Simulation summary

ωB97M-V//ωB97X-D3(BJ) gives the gas-phase dissociation Ti(vinyl)Cl3 → TiCl3 + C2H3 (remark: not checked against measurements) a BDE at 0 K of 2.40 eV. ωB97M-V//ωB97X-D3(BJ) gives the gas-phase dissociation IrOCl2 → IrOCl + Cl (remark: not checked against measurements) a BDE at 0 K of 2.98 eV. B2GP-PLYP-D3(BJ)//ωB97X-D3(BJ) predicts that the gas-phase dissociation SnMe3(OCH2CF3) → SnMe2(OCH2CF3) + CH3 (remark: not checked against measurements) has a BDE at 0 K of 2.90 eV. PBE0-D3(BJ)//ωB97X-D3(BJ) predicts that cleavage of the InCl(OSiH3)–Cl bond in gas-phase InCl2(OSiH3) (remark: not checked against measurements) has a BDE at 0 K of 3.61 eV. CCSD(T)//ωB97X-D3(BJ) predicts that SO2(OH) → SO2 + OH (gas phase) (remark: not checked against measurements) has a BDE at 0 K of 1.07 eV. CCSD(T)//ωB97X-D3(BJ) gives cleavage of the SiHFCl–H bond in gas-phase SiH2FCl (remark: not checked against measurements) a BDE at 0 K of 4.02 eV. PBE0-D3(BJ)//ωB97X-D3(BJ) predicts that the gas-phase dissociation Se(vinyl) → Se + C2H3 (remark: not checked against measurements) has a BDE at 0 K of 3.27 eV. r²SCAN-D4//ωB97X-D3(BJ) gives cleavage of the TaH–Cl bond in gas-phase TaHCl (remark: not checked against measurements; includes a large, rough spin-orbit shift; a ground state's spin is unsure) a BDE at 0 K of 4.98 eV. r²SCAN-D4//ωB97X-D3(BJ) predicts that the gas-phase dissociation GaCl2(OSiH3) → GaCl2 + SiH3O (remark: not checked against measurements) has a BDE at 0 K of 4.16 eV. CCSD(T)//ωB97X-D3(BJ) gives the gas-phase dissociation Si(OtBu) → Si + OtBu (remark: not checked against measurements) a BDE at 0 K of 4.62 eV. r²SCAN-D4//ωB97X-D3(BJ) predicts that cleavage of the GaCl(NH2)–Cl bond in gas-phase GaCl2(NH2) (remark: not checked against measurements) has a BDE at 0 K of 4.29 eV. r²SCAN-D4//ωB97X-D3(BJ) predicts that the gas-phase fragmentation of CF3CH=CF2 into CF3CCF2 and atomic hydrogen (parent molecule: 1,1,3,3,3-pentafluoropropene) (remark: not checked against measurements) has a BDE at 0 K of 4.82 eV. ωB97M-V//ωB97X-D3(BJ) predicts that the gas-phase dissociation InMe(OH) → InMe + OH (remark: not checked against measurements) has a BDE at 0 K of 2.44 eV. PBE0-D3(BJ)//ωB97X-D3(BJ) predicts that the gas-phase dissociation Si(tBu)F2 → Si(tBu)F + F (remark: not checked against measurements) has a BDE at 0 K of 5.26 eV. r²SCAN-D4//ωB97X-D3(BJ) predicts that the gas-phase dissociation SiH2(NHMe2) → SiH(NHMe2) + H (remark: not checked against measurements) has a BDE at 0 K of 3.19 eV. ωB97M-V//ωB97X-D3(BJ) gives the gas-phase dissociation InCl2(OH) → InCl2 + OH (remark: not checked against measurements) a BDE at 0 K of 3.48 eV. B2GP-PLYP-D3(BJ)//ωB97X-D3(BJ) gives the gas-phase dissociation ZrCl4(OMe2) → ZrCl3(OMe2) + Cl (remark: not checked against measurements) a BDE at 0 K of 4.78 eV. ωB97M-V//ωB97X-D3(BJ) predicts that the gas-phase dissociation IrCp(C2H4)2 → Ir(C2H4)2 + Cp (remark: not checked against measurements) has a BDE at 0 K of 3.73 eV. PBE0-D3(BJ)//ωB97X-D3(BJ) predicts that the gas-phase dissociation SiH2(OEt) → SiH(OEt) + H (remark: not checked against measurements) has a BDE at 0 K of 2.39 eV. ωB97M-V//ωB97X-D3(BJ) predicts that the gas-phase dissociation Mo(allyl)2 → Mo(allyl) + allyl (remark: not checked against measurements; a ground state's spin is unsure) has a BDE at 0 K of 3.16 eV. B2GP-PLYP-D3(BJ)//ωB97X-D3(BJ) predicts that the reaction CBr(g) → C(g) + Br(g) (remark: not checked against measurements) has a BDE at 0 K of 3.28 eV. CCSD(T)//ωB97X-D3(BJ) gives the gas-phase fragmentation of CH3CF=CH2 into CH3CCH2 and atomic fluorine (parent molecule: 2-fluoropropene) (remark: not checked against measurements) a BDE at 0 K of 5.31 eV. ωB97M-V//ωB97X-D3(BJ) gives the gas-phase dissociation Sn(O)Me → SnO + CH3 (remark: not checked against measurements) a BDE at 0 K of 0.63 eV. PBE0-D3(BJ)//ωB97X-D3(BJ) gives cleavage of the MoO2F–Cl bond in gas-phase MoO2FCl (remark: not checked against measurements) a BDE at 0 K of 4.25 eV. PBE0-D3(BJ)//ωB97X-D3(BJ) gives the gas-phase dissociation InCl2(OMe) → InCl(OMe) + Cl (remark: not checked against measurements) a BDE at 0 K of 3.61 eV. r²SCAN-D4//ωB97X-D3(BJ) gives the gas-phase dissociation SiCl(OMe) → Si(OMe) + Cl (remark: not checked against measurements) a BDE at 0 K of 4.63 eV. ωB97M-V//ωB97X-D3(BJ) gives cleavage of the Ti(OH)–Cl bond in gas-phase TiCl(OH) (remark: not checked against measurements; a ground state's spin is unsure) a BDE at 0 K of 5.20 eV. ωB97M-V//ωB97X-D3(BJ) predicts that cleavage of the CFCl–Br bond in gas-phase CFClBr (remark: not checked against measurements) has a BDE at 0 K of 1.73 eV. CCSD(T)//ωB97X-D3(BJ) predicts that Ru(CO)2(PH3) → Ru(CO)2 + PH3 (gas phase) (remark: not checked against measurements) has a BDE at 0 K of 1.43 eV. CCSD(T)//ωB97X-D3(BJ) predicts that the gas-phase dissociation Ga(dmae) → Ga + dmae (dmae: 2-dimethylaminoethoxo) (remark: not checked against measurements) has a BDE at 0 K of 4.56 eV. r²SCAN-D4//ωB97X-D3(BJ) predicts that the gas-phase dissociation SnPhCl3 → SnPhCl2 + Cl (remark: not checked against measurements) has a BDE at 0 K of 3.66 eV. PBE0-D3(BJ)//ωB97X-D3(BJ) gives the gas-phase dissociation Zr(OiPr)4 → Zr(OiPr)3 + OiPr (remark: not checked against measurements) a BDE at 0 K of 4.78 eV.